| Compound | Space group | Functional | Mass density [g/cm3] | E$_{hull}$ (compound itself excluded from the hull) [meV/atom] | Cohesive energy [eV per atom] | Density of states at the Fermi energy [per eV per atom] |
|---|---|---|---|---|---|---|
| ThPt$_{2}$Si (thorium platinum silicide) | Cmcm, no. 63 | DFT (r2SCAN) | 13.87 | 40 | 6.69 | 0.77 |